r2SCAN+U gives calcium vanadium oxide (CaV3O7) [#62] a rigidity modulus of 39.0 GPa, a Young's modulus E of 95.7 GPa, a Poisson ratio of 0.23, a crystal density of 3.53 g/cm³, a bulk modulus B of 41.7 GPa and a universal anisotropy index A^U of 2.7.
r2SCAN+rVV10 gives strontium cerium thorium phosphide (Sr2CeThP4) [#10] a rigidity modulus of 43.5 GPa, a Young's modulus E of 108 GPa, a Poisson ratio of 0.24, a crystal density of 5.16 g/cm³, a bulk modulus B of 69.9 GPa and a universal anisotropy index A^U of 0.54.
r²SCAN predicts that NiHf2GeSi [#12] has a rigidity modulus of 82.9 GPa, a Young's modulus E of 214 GPa, a Poisson ratio of 0.29, a crystal density of 10.8 g/cm³, a bulk modulus B of 167 GPa and a universal anisotropy index A^U of 0.43.
r²SCAN predicts that LaTiSbO6 [P312] has a rigidity modulus of 56.6 GPa, a Young's modulus E of 150 GPa, a Poisson ratio of 0.33, a crystal density of 5.48 g/cm³, a bulk modulus B of 140 GPa and a universal anisotropy index A^U of 1.0.
r²SCAN predicts that KNdW2O8 [C2/m] has a rigidity modulus of 43.6 GPa, a Young's modulus E of 114 GPa, a Poisson ratio of 0.31, a crystal density of 6.73 g/cm³, a bulk modulus B of 98.3 GPa and a universal anisotropy index A^U of 0.48.
r2SCAN+rVV10 gives NiAuBi3 intermetallic [#11] a rigidity modulus of 18.2 GPa, a Young's modulus E of 49.5 GPa, a Poisson ratio of 0.36, a crystal density of 12 g/cm³, a bulk modulus B of 58.0 GPa and a universal anisotropy index A^U of 0.46.
r²SCAN predicts that holmium copper silicide (Ho3Cu4Si4) [#71] has a rigidity modulus of 85.6 GPa, a Young's modulus E of 207 GPa, a Poisson ratio of 0.21, a crystal density of 7.92 g/cm³, a bulk modulus B of 118 GPa and a universal anisotropy index A^U of 0.08.
r²SCAN gives CaZn4Ga3 intermetallic [#123] a rigidity modulus of 29.3 GPa, a Young's modulus E of 76.8 GPa, a Poisson ratio of 0.31, a crystal density of 5.83 g/cm³, a bulk modulus B of 67.7 GPa and a universal anisotropy index A^U of 0.43.